compound & space group & method & ΔHf [eV per atom] \\
\hline
LaNiBi2 & P4/nmm & DFT (r2SCAN) & -0.62 \\
YNbS4 & P2/c & OFR2 & -1.50 \\
MgAg2SiSe4 & Pmn21 & PET-MAD-S 1.6 (machine-learned potential) & -0.62 \\
BaIn2P2 & P63/mmc & SCAN+rVV10 & -0.74 \\